DFT results

Compound; Symmetry; System; Theory; Computed minimum direct band gap [eV]; observed
cubic BZO; -; uniaxial [001] strain of +1%; r2SCAN meta-GGA; 3.926; unstrained BaZrO3 (cubic perovskite, Pm-3m): smallest direct gap 5.3 eV (Gamma-Gamma)
tetragonal CuFr5O2Po; P4/mmm; -; r2SCAN+rVV10; 0.291; -
hexagonal Mg3N2 (magnesium nitride); P6_3/mmc; -; HSE06 hybrid DFT; 2.534; Mg3N2 (anti-bixbyite, Ia-3): band gap 2.8 eV
monoclinic Au2BaSiSe2Te2; C2; -; HSE06 hybrid DFT; 1.595; -